DFT results

[HSE06-D3(BJ)//r2SCAN+rVV10] Ge(001)-(2×1) with no spectator adsorbates around the reaction site, reaction SiH2Cl* → SiHCl* + H* (decomposition of an adsorbed fragment; the group's H moves to a surface Ge atom that is three or more bonds from its site, and its Si atom bonds to a surface Ge atom that is two bonds from its site) at the two atoms of one dimer (Ge-SiH2Cl and Ge-Cl), 2.56 nm² supercell (remark: not checked against measurements; the reference surface relaxed to a lower form): ΔEr (product at best site found) = -0.14 eV
[r2SCAN with a full core hole] amorphous In-Ga-Zn-O (In:Ga:Zn = 10:1:1), O atom (neighbours In at 2.07 Å (which has 5 O), In at 2.19 Å (5 O), In at 2.19 Å (6 O)), no defects, quench #5, broadening = 1 eV, energy calibrated to expt. ZnO peak (remark: not checked against measurements; a learned potential made the glass): O K-edge absorption cross section at the 1st of 3 peaks = 1.14 Mb, peak absorption cross section at the oxygen K edge (2nd peak out of 3) = 0.59 Mb, O K-edge absorption cross section at the 3rd of 3 peaks = 0.82 Mb
[r2SCAN+rVV10] β-Si₃N₄(0001) slab with 6.0 NH₂ and 6.0 NH surface sites per nm², reaction N-H* + SiMe2Cl2 → N-SiMe2Cl* + HCl (first ligand exchange), cell area 1.50 nm² (remark: this method missed its lab check on barriers; other bonds change too): Ea,rev (from adsorbed products) = 1.24 eV, overall activation energy (maximum energy increase from any state to any later state, including desorption) = 1.08 eV
[HSE06 on r2SCAN geometries] amorphous Ga-Zn oxide (Ga:Zn = 2:1), Zn atom (bonded to 4 O at 1.85 to 2.09 Å), defect-free, quenched sample 8 (remark: such values missed their lab check; a learned potential made the glass): ⁶⁷Zn quadrupolar coupling constant C_Q = -27.6 MHz
[r²SCAN] amorphous In-Ga-Zn-O (In:Ga:Zn = 2:1:2), O atom (bonded to 1 In, 1 Ga and 1 Zn; 2.67 Å from the defect) at interstitial H (charge -1; as H on metal; nearest metals In at 1.8 Å, In at 2.2 Å, Ga at 2.7 Å, Zn at 2.8 Å and Ga at 2.9 Å) (remark: not checked against measurements; a learned potential made the glass; usually not the lowest form at this charge; without the cell's charged background, about 0.2 eV higher per unit of positive charge; with the core hole its sign may differ): O 1s binding energy shift in the initial-state approximation, relative to the O mean in the pristine film = -0.45 eV, defect-induced initial-state shift in the O 1s binding energy of the same atom = -0.24 eV
[PBEsol (partly with r2SCAN force constants) + T-matrix] wurtzite GaN [P63mc], P on N's site, neutral (remark: not checked against measurements): lowest phonon scattering resonance frequency (sharp or broad) from phase-shift analysis = 4.0 THz
[HSE06] B4 zinc monoxide, Ag_Zn–Al_Zn center, charge +1, spin 1/2, about C1 symmetry, nucleus: Al with 4 O at 1.75 to 1.79 Å, part of the defect, 3.46 Å from the atom with the most spin: quadrupole coupling constant CQ(²⁷Al) = -3.15 MHz, η = 0.50, spin density integrated over the atom's Voronoi cell = 0.000 electrons
[HSE06] alpha-quartz silicon(IV) oxide, As_Si–Ga_Si center, most stable configuration of each charge state (remark: not checked against measurements): trace of the relaxation volume tensor for q = +1, EF at the VBM = 0.6 Å3, relaxation volume of the defect with charge +1, electron chemical potential at the CBM = 17.4 Å3
[r2SCAN+rVV10 on rev-vdW-DF2 geometries] bare monoclinic HfO2(-111), ordered monolayer of the phosphonic acid C6H2F5O3P (R-PO(OH)2 → RPO3H* + H*, R = pentafluorophenyl, H* on a surface anion), 2.29 molecules per nm², 1 per cell (remark: not checked against measurements; protons moved, so the layer isn't quite the equation's product): ΔE_rxn per molecule (vs uncoated surface + gas, negative if favourable) = -4.40 eV
[r2SCAN+rVV10//rev-vdW-DF2] dissociation of adsorbed Si₂Cl₆ into adsorbed SiCl₂SiCl₃ and adsorbed Cl on the Si-terminated (011) surface of IrSi (b < a < c setting) precovered with 7.6 Si per nm², supercell area of 1.57 nm² (remark: the same calculation in rev-vdW-DF2 missed its lab check on clean surfaces' barriers; it binds differently on the clean surface): change in apparent activation energy relative to the clean surface, both measured from the gas phase = -0.46 eV
[rev-vdW-DF2//r2SCAN+rVV10] mono-Cl-terminated Si(100)-(2×1) (one Cl bonded to each dimer atom), etch step (*Ge)(*Si)(*SiCl)SiCl + Cl(g) → (*Si)(*SiCl)SiCl2 + *Ge• (Cl• breaking the Si-Ge back bond, from the Si side; Ge in place of one of the site's Si neighbours), 1.18 nm² supercell (remark: not checked against measurements; without the halogen atom's spin-orbit coupling): initial-state adsorption energy E_ads (negative values indicate binding) = -0.41 eV
[r2SCAN+rVV10//rev-vdW-DF2] *CH₃CH(CH₃)N → *CH₃CH(CH₂)N + *H on the Co/Si-terminated CoSi₂(110) facet (remark: the same calculation in rev-vdW-DF2 missed its lab check): energy barrier for the surface reaction from the adsorbed initial state = 1.17 eV
[r²SCAN] Sn at the Σ13 (31-40)[0001] symmetric tilt grain boundary in hcp Ru, solute swapped for a Ru atom 2.5 Å from the plane of the boundary, one per 0.83 nm² of boundary area (remark: this method missed its lab check): segregation energy relative to a substitutional site in bulk Ru (negative = favorable segregation) = -0.55 eV
[r²SCAN] amorphous indium-gallium oxide (3:1 In:Ga), In atom (bonded to 6 O and 1 H; to 6 O without the defect; 2.14 Å from the defect) at an O vacancy holding one H (charge +1; as H on metal; the missing O was bonded to 3 In and 1 Ga; nearest metals In at 2.1 Å, Ga at 2.2 Å, In at 2.2 Å, In at 2.5 Å and In at 3.4 Å) (remark: not checked against measurements; a learned potential made the glass; without the cell's charged background, about 0.2 eV higher per unit of positive charge; with the core hole its sign may differ): In 1s binding energy shift in the initial-state approximation, relative to the In mean in the pristine film = 0.36 eV, defect-induced initial-state shift in the In 1s binding energy of the same atom = 0.39 eV
[harmonic transition-state theory on rev-vdW-DF2] surface reaction Ta(CH₃O)₄(a) → Ta(CH₃O)₃(a) + CH₃O(a) on Al-terminated Al₃Ta(110) with O preadsorbed at 10.8 atoms nm⁻², supercell area of 1.4 nm² (remark: this method missed its lab check on clean surfaces' barriers; the surface itself rearranges; the layer rearranges into a lower form than its reference; the layer has a lower arrangement that the search missed; the barrier may be too high, as the path starts above the reactants' lowest state; the saddle has no imaginary mode on a rigid slab; counts from the reactant's rearranged layer; the barrier may be too low, as DFT didn't follow the whole path): log10 of the forward rate constant in s⁻¹ at 200 °C = 0.0, log10 of the forward rate constant in s⁻¹ at 300 °C = 2.4, log10 of the forward rate constant in s⁻¹ at 400 °C = 4.0
[RPBE//r2SCAN+rVV10] bare monoclinic ZrO2(-111), etch step *OH + *OH → *O + H2O(g) (H2O forming from OH and a neighbouring OH; once the site has reacted with 2 HCl), 1.33 nm² cell (remark: not checked against measurements; other bonds change too; the initial surface may have a lower form): energy change of the step to separated products, at the best site found = 0.77 eV
[PBEsol at r2SCAN's lattice] CuAu-type In₀.₅Ga₀.₅As, C_As–C_As center, In/Ga alternating (001) planes (ordered model, real alloy largely random), q = +2, C1 point symmetry: carbon–carbon bond distance in the defect centre (cell of 64 sites, Brillouin zone sampled at one point) = 1.266 Å
[r²SCAN] cubic nickel disilicide [Fm-3m, No. 225], interstitial vanadium diffusion (remark: not checked against measurements; a lower path may be missing): 3D migration barrier = 5.54 eV, solution energy at the highest saddle point, relative to bulk V = 5.05 eV
[RPBE ΔSCF on r2SCAN+rVV10 geometries] clean (100) facet of the cubic polymorph of TaN (distorted structure), N atom (bonded to H, C and Si, and to Ta of the surface; one of 2 alike) of intact adsorbed SiH2(NHtBu)2, areal coverage of 0.65 per square nanometer (remark: not checked against measurements; the thin slab distorts; the surface is metastable, as it has a lower form; the slab is probably too thin, so it may be 0.4 eV off; the hole is probably overscreened in this small cell): core-level N 1s binding-energy shift (relative to N bonded to H, C and Si in gaseous SiH2(NHtBu)2, after adding the adsorbate-free surface's work function) = -0.46 eV
[HSE06 on r2SCAN geometries] amorphous In-Ga-Zn-O (In:Ga:Zn = 3:1:1), In atom (neighbours O at 2.09, 2.09, 2.10, 2.16 and 2.21 Å; nearest metal Zn at 3.09 Å; 4.26 Å from the defect) at an O vacancy with one H 3.0 Å away (charge 0; as H on metal; the missing O was bonded to 2 In, 1 Ga and 1 Zn; the metals nearest to the vacant site are In at 2.0 Å, In at 2.1 Å, In at 2.5 Å, Zn at 2.6 Å and Ga at 3.2 Å) (remark: not checked against measurements; a learned potential made the glass; this method's Ga and In couplings were 30 to 70% too small in two measured radicals; the isotropic part lacks core polarization; this form is never the stable one in HSE06): a_iso(¹¹⁵In) = 39.3 MHz, smallest-magnitude principal value of the ¹¹⁵In hyperfine tensor = 37.6 MHz, second-strongest principal hyperfine coupling to the indium-115 nucleus = 37.9 MHz, ¹¹⁵In A-tensor principal value (largest by absolute value) = 42.4 MHz
[r²SCAN] an interstitial O2 molecule in amorphous Ga-Zn oxide (Ga:Zn = 1:1), at a site beside a void where it rests at charge 0 as a triplet O2 molecule, with O bonded to Zn at 2.33 Å, and O bonded to no metal (remark: a learned potential made the glass; not checked against measurements, and a related check on crystals missed; one site in one model; includes a lasting rearrangement of the glass): defect correlation energy U_eff = 0.39 eV
[PBEsol] lone W adatom on the Ti-alloyed Mo(110) surface, with Ti in 25% of top-layer sites (remark: not checked against measurements; the added element's arrangement is assumed): lowest hopping diffusion barrier = 1.334 eV
[r2SCAN with HSE06 band edges] rhombohedral aluminum trifluoride, Br_F (remark: an unsure finite-size correction; the host's gap may be too narrow): (+/2+) charge transition level above the VBM = 1.82 eV, (+/2+) charge transition level below the CBM = 8.69 eV
[PBE0-D3(BJ)/SMD//B3LYP-D4 with no outer waters] aqueous-phase ligand exchange equilibrium [Rh(NH₃)(H₂O)₅]³⁺ + NH₃ ⇄ [Rh(NH₃)₂(H₂O)₄]³⁺ + H₂O (remark: the same calculation in ωB97M-V/SMD missed its lab check; the method's mean absolute error on like measurements is 10.0 log units): log10 of the association constant at 25 °C = 15.5